DFT results

Within r²SCAN+rVV10//rev-vdW-DF2, an adlayer of atomic O on Cu(111) (0.9 nm² cell) (remark: the surface itself rearranges; may be too high, as it was run without spin) is found to have an average formation energy per adsorbate at a coverage of 5.5 nm⁻², relative to gas-phase O<sub>2</sub> of -1.88 eV and an average formation energy per adsorbate at a coverage of 6.7 nm⁻², relative to gas-phase O<sub>2</sub> of -1.77 eV.
2L MoS<sub>2</sub> (R-type, AbA BcB → AbA CaC sliding) (vertical pressure P<sub>z</sub> = 8 GPa, site labels in bottom-up order, uppercase anions) was studied in optB86b-vdW (remark: not checked against measurements), where its lattice constant set equal to that of the freestanding monolayer equals 3.161 Å, its change in the electrostatic potential discontinuity, top-side minus bottom-side vacuum equals 284.0 mV, its switchable 2D polarization (half the absolute change in out-of-plane dipole moment per unit area) equals 1.257 pC/m, its 2D elastic tensor component C<sub>11</sub> of one layer equals 138.8 N/m and its 2D elastic tensor component C<sub>12</sub> of one layer equals 32.5 N/m.
Within LAK ΔSCF on r²SCAN geometries, an In atom (with a share of the trapped electrons; neighbours O at 2.09, 2.16, 2.24 and 2.26 Å; nearest metal In at 3.11 Å; 2.04 Å from the defect) at an O vacancy (charge 0; the missing O was bonded to 3 In; nearest metals In at 1.7 Å, In at 2.0 Å, In at 2.6 Å, In at 3.8 Å and In at 3.8 Å) in In<sub>2</sub>O<sub>3</sub> in the amorphous state (remark: not checked against measurements; a learned potential made the glass; it may ionize in a larger cell) is found to have an In 3d XPS binding energy shift vs. the mean over In atoms in the defect-free film of -0.35 eV.
Vanadium replacing Hf in monoclinic HfO<sub>2</sub> in #14 (defect charge of +1) was studied in HSE06, where its 7th shortest V–O interatomic distance equals 2.60 Å and its bond-stretching force constant k between V and its 7th closest O atom equals -4.2 eV/Å².
The reaction iPrOH → OiPr* + H* (by O-H scission, opening one of the surface's Si-N bonds; iPrOH = isopropanol) on amorphous Si<sub>3</sub>N<sub>4</sub> surface with 4.3 NH<sub>2</sub> nm⁻² and 4.3 NH nm⁻² (1.16 nm² surface unit cell) was studied in rev-vdW-DF2//r²SCAN+rVV10 (remark: r2SCAN+rVV10 missed its lab check on barriers; its edge-sharing tetrahedra may be unusually reactive; one patch of a glass that a learned potential made; the slab has a lower form), where its activation barrier relative to the adsorbed state equals 1.27 eV and its saddle-point energy relative to the isolated reactants equals 0.42 eV.
Within r2SCAN, an O atom (bonded to 3 Ga; to 1 In and 3 Ga without the defect; 2.44 Å from the defect) at an O vacancy (charge +2; the missing O was bonded to 1 In and 2 Ga; nearest metals Ga at 2.1 Å, In at 2.2 Å, Ga at 2.4 Å, Zn at 3.0 Å and Ga at 3.0 Å) in amorphous InGaZnO4 (cooled at 270 K/ps) (remark: such values missed their lab check; a learned potential made the glass; includes a lasting rearrangement of the glass) is found to have a ¹⁷O quadrupole coupling C_Q (eQV_zz/h) of 3.68 MHz and an asymmetry η<sub>Q</sub> of the quadrupole coupling tensor of 0.59.
Within rev-vdW-DF2, Al(CH<sub>3</sub>)Cl<sub>2</sub> adsorbed on an aluminum-terminated γ-TiAl(110) slab is found to have a d<sub>min</sub>(Al–Ti), adsorbate Al to surface Ti of 2.82 Å, a shortest adsorbate-surface Al-Al bond length of 2.91 Å, a d<sub>min</sub>(Cl–Al), adsorbate Cl to surface Al of 2.34 Å, a r(Al–C) within the adsorbate of 1.97 Å, a r(C–H) within the adsorbate of 1.10 Å and a r(Al–Cl) within the adsorbate of 2.41 Å.
Within HSE06 on r²SCAN+rVV10 geometries, polar orthorhombic (Pca21) Hf0.5Zr0.5O2 with Cd on 6.25% of the cation sites and compensating vacancies on 3.12% of the O sites (stress-free, one quasi-random Hf15Zr15Cd2O62 cell, uniform polarization reversal through the tetragonal structure) (remark: not checked against measurements) is found to have an energy barrier for polarization reversal of 43.7 meV per formula unit.
Within r2SCAN, O trapped at a vacancy in Ti in P63/mmc (O next to 5 Ti) is found to have a Bader charge on O of -1.42 e and a V<sub>Bader</sub>(O) of 11.0 Å³.
the unimolecular gas-phase decomposition of HfCl<sub>4</sub>(CO) to HfCl<sub>4</sub> + CO was studied in B2GP-PLYP-D3(BJ)//ωB97X-D3(BJ) (remark: not checked against measurements), where its bond dissociation energy D_0 equals 0.29 eV.
Within scalar-relativistic MP2, a neutral V atom interacting with a neutral Fe atom in vacuum (head-on approach along the lowest potential curve found, at the stated c.m. energy) (remark: not checked against measurements; less sure, as one determinant describes the pair poorly; far from CCSD(T), as second order isn't enough) is found to have an internuclear separation at closest approach for E = 1 eV of 1.328 Å and an internuclear separation at closest approach for E = 3 eV of 1.310 Å.
Within transition-state theory on rev-vdW-DF2//r²SCAN+rVV10 (no better than guessing on published processes), the initial uptake of MoCl5 after the inhibitor methanesulfonic acid (100 Pa; a full layer wherever it stays) on clean Mo(110) vs. a-Si<sub>3</sub>N<sub>4</sub> bearing 4.3 NH<sub>2</sub>/nm² and 4.3 NH/nm² (p<sub>precursor</sub> = 10 Pa) (remark: this method missed its lab check on sticking probabilities; first steps on ideal surfaces, not a film's selectivity; one patch of a glass that a learned potential made; the limits are for a further step that takes 1 s or no time; the slab has a lower form; this approach missed its lab check on selectivity; uptake on Mo(110) is rough; uptake on Si3N4 is rough) is found to have a minimum log10 ratio of the uptake rate on Mo(110) to that on Si<sub>3</sub>N<sub>4</sub> at 250 °C of 0.9, a minimum log10 ratio of the uptake rate on Mo(110) to that on Si<sub>3</sub>N<sub>4</sub> at 400 °C of -2.1, a minimum log10 ratio of the uptake rate on Mo(110) to that on Si<sub>3</sub>N<sub>4</sub> at 550 °C of -3.9, an upper estimate of log10 of the uptake rate on Mo(110) relative to Si<sub>3</sub>N<sub>4</sub> at 250 °C of 12.7, an upper estimate of log10 of the uptake rate on Mo(110) relative to Si<sub>3</sub>N<sub>4</sub> at 400 °C of 10.1 and an upper estimate of log10 of the uptake rate on Mo(110) relative to Si<sub>3</sub>N<sub>4</sub> at 550 °C of 8.5.